{"formula": "uncovered (110) face of molybdenum", "case": "surface Mo atom (bonded to 10 Mo, and to F of the adsorbate; level with the adsorbate-free surface's top heavy atom; one of 7 alike) beside reacted ClF3 (split into Cl (on Mo) and 3 × F (on Mo)), surface coverage 0.89 nm⁻²", "xc": "r²SCAN ΔSCF on r²SCAN+rVV10 geometries", "remark": "its lab check passed, but had no case like this; other products may be lower", "core-level Mo 3d5/2 binding energy (from the Fermi level, calibrated to one measured line) [eV]": 227.86, "core-level Mo 3d5/2 binding-energy shift (relative to the substrate's own line) [eV]": -0.03, "initial-state part of the Mo 3d5/2 shift (relative to the substrate's own line) [eV]": 0.06, "final-state (screening) part of the Mo 3d5/2 shift (relative to the substrate's own line) [eV]": -0.09}